Computed values

formula	system	functional	remark	initial-state ΔBE(Zn 1s) vs. the Zn mean in the defect-free film [eV]	initial-state contribution to the Zn 1s binding energy shift, referenced to the same atom with no defect present [eV]
amorphous InGaZnO4 (cooled at 3 K/ps)	Zn atom (bonded to 3 O and 1 H; to 4 O without the defect; 1.71 Å from the defect) at an O vacancy holding one H (charge +1; as H on metal; the missing O was bonded to 1 In, 1 Ga and 2 Zn; nearest metals Ga at 1.9 Å, Zn at 2.1 Å, Zn at 2.5 Å, In at 2.6 Å and Ga at 3.5 Å)	DFT-r2SCAN	not checked against measurements; a learned potential made the glass; without the cell's charged background, about 0.2 eV higher per unit of positive charge; with the core hole its sign may differ	0.44	0.46